Task: estimate the r2SCAN+rVV10 result for a free-standing (100) film of 8 cation layers cut from tetragonal (P42/nmc) Hf0.5Zr0.5O2 (indexed on a 3.6 × 3.6 × 5.2 Å cell, Hf and Zr in alternate planes, with 1 × (O replaced by NH) on each face per 37 Å² cell) (remark: not checked against measurements; the film left that phase as it relaxed, and what it became depends on the search).
Answer: avg. bond length (cation layer no. 1 from the surface, top/bottom avg.) 2.118 Å, avg. bond length (cation layer no. 2 from the surface, top/bottom avg.) 2.140 Å, avg. bond length (cation layer no. 3 from the surface, top/bottom avg.) 2.116 Å and avg. bond length (cation layer no. 4 from the surface, top/bottom avg.) 2.123 Å

Task: estimate the r2SCAN+rVV10 result for a vacuum-separated ZrO2 (010) slab containing 2 cation planes and constructed from the non-centrosymmetric orthorhombic structure (space group Pca2_1) (polar axis: c, adsorbates: none) (remark: not checked against measurements; the film left that phase as it relaxed, and what it became depends on the search).
Answer: avg. bond length (cation layer no. 1 from the surface, top/bottom avg.) 2.039 Å

Task: estimate the r2SCAN+rVV10 result for a freestanding HfO2 membrane with (001) faces and 6 cation layers, derived from the tetragonal P42/nmc polymorph (1 adsorbed HCl per face per 25 Å² surface unit cell, indices based on a 3.6 × 3.6 × 5.2 Å unit cell) (remark: not checked against measurements; the film left that phase as it relaxed, and what it became depends on the search; sensitive to the arrangement of H).
Answer: mean bond length in cation plane 1 from the higher-E_vac surface 2.131 Å, mean bond length in cation plane 2 from the higher-E_vac surface 2.104 Å, mean bond length in cation plane 3 from the higher-E_vac surface 2.107 Å, mean bond length in cation plane 4 from the higher-E_vac surface 2.107 Å, mean bond length in cation plane 5 from the higher-E_vac surface 2.106 Å and mean bond length in cation plane 6 from the higher-E_vac surface 2.091 Å